Simulation summary

Compound & Space group & Method & Remark & Result \\
\hline
A15 AuTi$_{3}$(3 2 1) & - & r2SCAN+rVV10 & - & E$_{surf}$ 2.43 J m⁻² \\
Pt$_{2}$Ho$_{2}$O$_{7}$ pyrochlore & - & DFT-r2SCAN & 4f levels left out & calculated band gap 1.86 eV \\
ZnLi$_{2}$SiTe$_{4}$(1 0 0) & I$\bar{4}$2m & DFT-r2SCAN & - & E$_{surf}$ 0.36 J m⁻² \\
GaMgF$_{5}$ & C222$_{1}$ & DFT-r2SCAN & - & mass density 4.09 g cm⁻³; decomposition energy ΔE$_{d}$ (compound minus competing phases) 17 meV atom⁻¹; atomisation energy per atom 4.56 eV per atom \\